{"formula": "In₂GaP₃", "sg": "P3m1", "xc": "WC", "theoretical band gap E_g [eV]": 0.47}
{"formula": "Al2InGaO6", "sg": "R3", "xc": "BLYP+D3", "theoretical band gap E_g [eV]": 2.82}
{"formula": "BeZnS₂", "sg": "P3m1", "xc": "DFT-PBEsol", "theoretical band gap E_g [eV]": 2.97}
{"formula": "Co₂RhPt", "sg": "P3m1", "case": "in the unit cell of Ru₂RhPt", "xc": "DFT-PBE", "theoretical band gap E_g [eV]": 0.00}
{"formula": "bronze-phase TiO₂", "xc": "DFT-PBE", "theoretical band gap E_g [eV]": 2.72, "experiment": "band gap = 3.0 eV (TiO2 (B), n-type)"}
{"formula": "Sc₂AlN₃", "sg": "P3̄m1", "case": "uniaxial strain ε = -1.2% along [0001]", "xc": "DFT-HSE06", "theoretical band gap E_g [eV]": 1.41}
{"formula": "AlB2-type ScB₂", "case": "at a pressure of 12 GPa", "xc": "DFT-PBEsol", "theoretical band gap E_g [eV]": 0.00, "experiment": "ScB2 (P6/mmm) at ambient pressure: band gap = 0 eV (a metal, no gap)"}
{"formula": "Cd₂SeTe", "sg": "R3m", "xc": "GW (G0W0 from PBE)", "theoretical band gap E_g [eV]": 0.86}
{"formula": "In2GaAlN4", "sg": "Cm", "xc": "HSE06@PBE", "theoretical band gap E_g [eV]": 1.77}
{"formula": "W4S7Te", "sg": "Cm", "case": "-1.6% uniaxial strain along [100]", "xc": "HSE06@PBE", "theoretical band gap E_g [eV]": 1.35}
{"formula": "LiNa₂CuTe₂", "sg": "P6̄m2", "case": "in the unit cell of LiNa₂CuSe₂", "xc": "HSEsol", "theoretical band gap E_g [eV]": 2.05}
{"formula": "Al₅B₂P₇", "sg": "Imm2", "case": "+3% biaxial (001) strain at constant perpendicular cell length", "xc": "DFT-PBEsol", "theoretical band gap E_g [eV]": 0.81}